Formula, Symmetry, Case, Functional, "ωp (r2SCAN + SOC correction, if any) [eV]"
Ta5Mo4B2, Cmmm, spin-orbit: if heavy, "the bands' velocities (r2SCAN, with PBEsol's spin-orbit correction)", 5.35
Sc3TeS, P21/m, -, "the bands' velocities (r2SCAN, with PBEsol's spin-orbit correction)", 2.27
IrPt, R-3m, -, "the bands' velocities (r2SCAN, with PBEsol's spin-orbit correction)", 6.98
cubic Ti3TaN4, #221, -, "the bands' velocities (r2SCAN, with PBEsol's spin-orbit correction)", 8.49
Hf2CBr2, P-3m1, spin-orbit: if heavy, "the bands' velocities (r2SCAN, with PBEsol's spin-orbit correction)", 2.00
Lu2TlC, R-3m, spin-orbit: if heavy, "the bands' velocities (r2SCAN, with PBEsol's spin-orbit correction)", 2.95
tetragonal ScPt2Zn, #139, spin-orbit: if heavy, "the bands' velocities (r2SCAN, with PBEsol's spin-orbit correction)", 5.28
tetragonal W5Si9P, #107, spin-orbit: if heavy, "the bands' velocities (r2SCAN, with PBEsol's spin-orbit correction)", 2.76
orthorhombic PdPt2Be6, #21, spin-orbit: if heavy, "the bands' velocities (r2SCAN, with PBEsol's spin-orbit correction)", 4.37
trigonal CaIn2Te3, #164, spin-orbit: if heavy, "the bands' velocities (r2SCAN, with PBEsol's spin-orbit correction)", 2.13
Zr4Mo3Re3Tc2, Amm2, -, "the bands' velocities (r2SCAN, with PBEsol's spin-orbit correction)", 3.31
tetragonal hafnium trialuminide, #139, spin-orbit: if heavy, "the bands' velocities (r2SCAN, with PBEsol's spin-orbit correction)", 4.46
hexagonal Sc2SbTe, #194, spin-orbit: if heavy, "the bands' velocities (r2SCAN, with PBEsol's spin-orbit correction)", 3.18
orthorhombic ScHf3N4, #65, spin-orbit: if heavy, "the bands' velocities (r2SCAN, with PBEsol's spin-orbit correction)", 7.41
La3SnO, Pm-3m, -, "the bands' velocities (r2SCAN, with PBEsol's spin-orbit correction)", 4.67
rhombohedral KY4Bi2Te3, #166, spin-orbit: if heavy, "the bands' velocities (r2SCAN, with PBEsol's spin-orbit correction)", 2.16
tetragonal Mg2AuIn, #123, spin-orbit: if heavy, "the bands' velocities (r2SCAN, with PBEsol's spin-orbit correction)", 7.90
D022 TaNi3, -, spin-orbit: if heavy, "the bands' velocities (r2SCAN, with PBEsol's spin-orbit correction)", 4.30
tetragonal Ta3Os, #123, spin-orbit: if heavy, "the bands' velocities (r2SCAN, with PBEsol's spin-orbit correction)", 5.35
Sc3SnN, Pm-3m, spin-orbit: if heavy, "the bands' velocities (r2SCAN, with PBEsol's spin-orbit correction)", 3.74
hexagonal Zr4Mo3Re5, #187, spin-orbit: if heavy, "the bands' velocities (r2SCAN, with PBEsol's spin-orbit correction)", 3.09
hexagonal Zr5Sn3B, #193, spin-orbit: if heavy, "the bands' velocities (r2SCAN, with PBEsol's spin-orbit correction)", 2.67
Hf3TlN, Cmcm, spin-orbit: if heavy, "the bands' velocities (r2SCAN, with PBEsol's spin-orbit correction)", 3.60
monoclinic Pt4ZnSi3, #6, spin-orbit: if heavy, "the bands' velocities (r2SCAN, with PBEsol's spin-orbit correction)", 4.07
HfZrSi, Fmmm, spin-orbit: if heavy, "the bands' velocities (r2SCAN, with PBEsol's spin-orbit correction)", 3.43
orthorhombic HfTiGe4, #22, spin-orbit: if heavy, "the bands' velocities (r2SCAN, with PBEsol's spin-orbit correction)", 5.32
orthorhombic Lu3NiC4, #71, spin-orbit: if heavy, "the bands' velocities (r2SCAN, with PBEsol's spin-orbit correction)", 2.72
orthorhombic Pt5Zn4Ga, #65, spin-orbit: if heavy, "the bands' velocities (r2SCAN, with PBEsol's spin-orbit correction)", 6.51
tetragonal Ta2VRe2, #123, -, "the bands' velocities (r2SCAN, with PBEsol's spin-orbit correction)", 4.43
TaMoN, P4/nmm, spin-orbit: if heavy, "the bands' velocities (r2SCAN, with PBEsol's spin-orbit correction)", 5.39
Hf3ZrC4, Cmmm, -, "the bands' velocities (r2SCAN, with PBEsol's spin-orbit correction)", 3.29
Ni2PdSn4, C2/m, spin-orbit: if heavy, "the bands' velocities (r2SCAN, with PBEsol's spin-orbit correction)", 4.63